Crystal & Symmetry & System & Method & Remark & Result \\
\hline
hexagonal hafnium diboride & P6/mmm & platinum impurity atoms dissolved, chemical potentials bounded by the elemental phases or spontaneous vacancy formation, competing compounds not considered & r2SCAN & this method missed its lab check; may not be converged with the cell's size; this route is in doubt & equilibrium activation energy of diffusion by Hf vacancies, from its most stable site (Hf-rich) 12.48 eV; equilibrium activation energy of diffusion by Hf vacancies, from its most stable site (B-rich) 5.80 eV \\
cubic hafnium monocarbide & Fm$\bar{3}$m & iron impurity atoms dissolved, chemical potentials bounded by the elemental phases or spontaneous vacancy formation, competing compounds not considered & optB86b-vdW on r²SCAN geometries & the same calculation in r2SCAN missed its lab check; this route is in doubt & equilibrium activation energy of diffusion by Hf vacancies, from its most stable site (Hf-rich) 11.22 eV; equilibrium activation energy of diffusion by Hf vacancies, from its most stable site (C-rich) 9.80 eV \\